Calculated properties

Task: estimate the PBE result for Sr2PdPt [Fm-3m, cubic].
Answer: calculated density 7.78 g cm⁻³, cohesive energy 3.76 eV per atom and electronic DOS g(EF) 0.15 per eV per atom

Q: What does r²SCAN give for LiScSb [F-43m, cubic]?
A: The calculated density is 4.69 g cm⁻³, the E_hull (compound itself excluded from the hull) is 332 meV atom⁻¹, the cohesive energy is 3.27 eV per atom and the electronic DOS g(EF) is 0.50 per eV per atom.

Q: What does r2SCAN+U give for RbBaNiF7 [Cc, monoclinic]?
A: The calculated density is 4.45 g cm⁻³ and the E_hull (compound itself excluded from the hull) is 88 meV atom⁻¹.

Task: estimate the r²SCAN result for trizinc divanadate (Zn3V2O8) [Imm2, orthorhombic].
Answer: calculated density 4.78 g cm⁻³ and cohesive energy 4.89 eV per atom
Experimentally, Zn3V2O8 (Cmce) has a density of 5000 kg/m³, or 5 g/cm³.

Q: What does r²SCAN give for MgTiW3N6 [P6322]?
A: The calculated density is 10.48 g cm⁻³, the E_hull (compound itself excluded from the hull) is -63 meV atom⁻¹, the cohesive energy is 6.43 eV per atom and the electronic DOS g(EF) is 0.01 per eV per atom.

Q: What does r2SCAN+rVV10 give for metallic silver (Ag) [Fm-3m, cubic] (without spin polarization)?
A: The calculated density is 10.58 g cm⁻³, the cohesive energy is 3.17 eV per atom and the electronic DOS g(EF) is 0.255 per eV per atom.
Experimentally, Ag (Fm-3m) has a cohesive energy of 68 kcal/mol (at 0 K). Experimentally, Ag (cubic close-packed, Fm-3m) has a density of 10.5 g/cm³.

Task: estimate the r²SCAN result for monoclinic zinc molybdenum oxide.
Answer: calculated density 5.72 g cm⁻³, E_hull (compound itself excluded from the hull) -26 meV atom⁻¹ and cohesive energy 5.06 eV per atom
In the lab, ZnMoO4 (P-1) shows a density of 4.34 g/cm³.

Q: What does r²SCAN give for RhPb2 [I4/mcm]?
A: The calculated density is 12.92 g cm⁻³, the cohesive energy is 3.80 eV per atom and the electronic DOS g(EF) is 0.492 per eV per atom.